DFT results

## HfW2Sn intermetallic (space group P21/m, no. 11)
DFT-PBEsol results
enthalpy of formation: 0.0 eV per atom